DD-RSH-CAM predicts that C on Si's site in FeSi-type RuSi (P213) has a distance between C and its nearest neighbor Ru in the 0 charge state of 2.10 Å and an off-centre displacement of the C atom at charge 0 of 0.27 Å.